Computed values

compound, space group, theory, ΔH_f [eV per atom]
La2AgZn4Si3, P-4m2, r²SCAN, -0.46
NaFeF3, Pnma, r2SCAN+U, -2.72
NaYMgWO6, P21, r²SCAN, -2.92
Ti6Ni5Rh, C2/m, r²SCAN, -0.43
SrMo6Se4S4, P1, r²SCAN, -0.96
Rb2Tl2RhO6, C2/m, r²SCAN, -1.09
Li3Ce2ScSe6, C2/m, r²SCAN, -1.88
Na4HfTe4, I-42m, r2SCAN+rVV10, -0.98